Calculations on Ti in an interstitial position (Ti_i) in Ge4SeS3 (P-1) (ordered alloy) with r2SCAN+rVV10 (remark: the spin is unsure; a lower state may be missing; this charge state isn't settled) yield a m_loc(Ti), q = +3, PAW-sphere projection of 0.77 μ_B, a m_loc(Ti), q = -1, PAW-sphere projection of 0.70 μ_B and a m_loc(Ti), q = -2, PAW-sphere projection of 1.16 μ_B.